Computed values

At the PET-MAD-S 1.6 (machine-learned potential) level, tetragonal LiAlS2 in I-42d shows a mean atomic volume of 20 A^3/atom.
At the DFT-r2SCAN level, a neutral gold vacancy in hexagonal Mn2AuC in P63/mmc (32-atom cell, from the pure elements) shows an energy of formation of 1.4 eV.
According to DFT-r2SCAN, kotulskite (PdTe) in P63/mmc has a cell parameter a of 4.183 Å and a lattice parameter c of 5.739 Å. In the lab, it shows a = 4.13, c = 5.66 Å (NiAs type).
At the DFT-r2SCAN level, a (110) slab of orthorhombic Sc2HfPd3Ge3 in Amm2 (7.3 Å film) shows an E_surf of 1.8 J m⁻².
According to DFT (LDA), the (111) surface of Mg6Si2N in Fm-3m (9.8 Å film) has an electron affinity of 3.8 eV.
According to DFT-HSE06, a (110) slab of tetragonal Ti4CoZn3 in P4/mmm (4.3 Å film) (remark: doubtful) has an electron work function of 4.1 eV.
According to BLYP, molybdenum-site iron (next to 4 Mo and 4 W) in cubic WMo3 in Fm-3m (8.33% Fe) (remark: doubtful: the moment doesn't fit the electron count, so bands are partly filled on this k-mesh) has a total magnetization of the cell of 2.42 μ_B and a maximum local spin moment of 2.231 μ_B.
According to DFT-r2SCAN, a (010) slab of orthorhombic CuGeNO in Pmc21 (13.5 Å film) has an electron affinity of 4.8 eV.
According to PET-OMat-S (machine-learned potential), orthorhombic V2WFe4Ga in Pmmm (remark: doubtful: the cell and its end members may not have kept one structure) has a mixing energy relative to V3Fe4Ga and W3Fe4Ga in the Pmmm structure of 10.36 meV per atom.
According to DFT-r2SCAN, orthorhombic Fr8HfZrTe8 in Amm2 has an E_form of -1.2 eV per atom.
At the mTASK level, a sheet of PdTeO3 in P21/m (1 layer) shows a VBM depth below vacuum of 4.4 eV.
According to DFT-PBEsol, a neutral selenium-on-bromine antisite defect in a sheet of PtSe2Br2 (20-atom cell) (remark: doubtful) has a VBM depth below vacuum of 5.6 eV.
According to DFT-PBEsol, a (100) slab of tetragonal MnAu2Ag in I-4m2 (6.0 Å film) has a magnetic moment per atom of 1.1 μB per atom.
At the DFT-r2SCAN level, a (11-20) slab of hexagonal InGa4Bi in P6/mmm (9.5 Å film) shows an electron work function of 4.1 eV.
At the r2SCAN+rVV10 level, iron-site gallium in tetragonal LaFeCN in P4/nmm (1 in 8) (remark: doubtful: the cells may be in different spin or electronic states, so their differences needn't come from the stated change) shows a substitutional energy of -0.8 eV.
At the CAM-B3LYP level, cadmium-site titanium in greenockite (CdS) (25% Ti) (remark: doubtful) shows a calculated largest Eg near the Fermi energy of 3.536 eV and a calculated highest occupied to lowest unoccupied eigenvalue gap of 3.536 eV. In the lab, undoped CdS (greenockite, P63mc) shows a band gap of 2.4 eV.
According to DFT (LDA), a (11-20) slab of trigonal Zr3MoAl2N2 in P3m1 (4.8 Å film) has a density of states N(E) averaged over approximately EF ± 0.2 eV of 0.627 states/eV per atom.
At the DFT-r2SCAN level, cubic Ca4PoTe3 in Pm-3m shows a transverse wave speed cT in a polycrystalline solid of 2.328 km/s and a Debye temperature from elastic constants of 238.9 K.
At the DFT-r2SCAN level, triclinic AlGa4N3As2 in P1 shows a mean atomic volume of 15 A^3/atom.
According to DFT-HSE06, a (100) slab of monoclinic MgSnFeF6 in C2 (7.9 Å film) has a VBM depth below vacuum of 5.8 eV.
At the vdW-DF-cx level, TaIr5 in Cmmm (remark: doubtful: it includes the strain energy of another functional's geometry) shows an E_form of -0.4 eV per atom.
At the DFT-HSE06 level, the (11-20) surface of SrPbSe2 in R-3m (8.7 Å film) shows a VBM depth below vacuum of 4.8 eV.
According to HSE12, rhombohedral RhPtCu2 in R3m has a calculated E_gap of 0.0 eV.
According to DFT-PBEsol, rhombohedral TiNb3C3 in R3m has a mean atomic volume of 12 A^3/atom.
At the DFT-PBEsol level, MnP-type PdGe in Pnma shows a density of states N(E) averaged over approximately EF ± 0.2 eV of 0.254 states/eV per atom.
According to DFT-HSE06, the (100) surface of YPd3Au4 in I4/mmm (8.1 Å film) (remark: doubtful: it includes the strain energy of another functional's geometry) has an E_surf of 1.1 J m⁻².
At the HISS level, the (10-10) surface of Pt3Cu2 in P-3m1 (4.7 Å film) shows a calculated E_gap of 0.0 eV.
At the DFT-HSE06 level, a (100) slab of monoclinic PtPd5 in C2/m (4.5 Å film) shows a calculated E_gap of 0.0 eV.
At the PET-MAD-S 1.6 (machine-learned potential) level, a neutral lanthanum vacancy in tetragonal LaRh2B2N in I4/mmm (30-atom cell, from the pure elements) shows an energy of formation of 4.2 eV.
According to rVV10, orthorhombic SeS in P212121 has a cell parameter a of 6.707 Å, a b lattice parameter of 7.432 Å and a lattice parameter c of 8.436 Å.
At the TASK level, tetragonal Cd2HgSSe2 in I-4m2 shows a directionally averaged hole effective mass (harmonic mean) of 0.279 m₀.
At the DFT-PBEsol level, gallium-site thallium in tetragonal SrIn6Ga2 in P4/mmm (1 in 8) shows a substitutional energy of 0.4 eV.